## θ-CuAl2 (112)[1-10] symmetric tilt grain boundary with W replacing Al, 1.21 solute atoms per nm²
r²SCAN + Landauer transport results
remark: this method missed its lab check on pure metals' clean boundaries; may include another fault beside the boundary; a lower structure may exist; may not be converged
excess specific resistance relative to the clean boundary: 0.313 fΩ m²
specific resistance: 0.901 fΩ m²
mean electron reflectance: 47.3 %
Landauer–Büttiker conductance per unit area: 0.5243 ×10¹⁵ S/m²